First-principles data

| Compound | Symmetry | Case | Theory | Distance between Na and its nearest neighbor As in the +1 charge state [angstrom] | Distance of the Na atom from the lattice site, charge +1 [angstrom] | Distance between Na and its nearest neighbor As in the 0 charge state [angstrom] | Distance of the Na atom from the lattice site, charge 0 [angstrom] | Distance between Na and its nearest neighbor As in the -1 charge state [angstrom] | Distance of the Na atom from the lattice site, charge -1 [angstrom] |
|---|---|---|---|---|---|---|---|---|---|
| zinc-blende AlAs | F-43m | Na on Al's site | DD-RSH-CAM | 2.81 | 0.86 | 2.72 | 0.67 | 2.64 | 0.32 |